We ran r2SCAN with semicore states on an In atom (bonded to 6 O at 2.16 to 2.28 Å) in amorphous In-Ga oxide (In:Ga = 2:1) (defect-free, quenched sample 8) (remark: such values missed their lab check, which had only other elements; a learned potential made the glass; the sign means little, as η is near 1) and found that its quadrupole coupling C_Q of ¹¹⁵In is -144 MHz.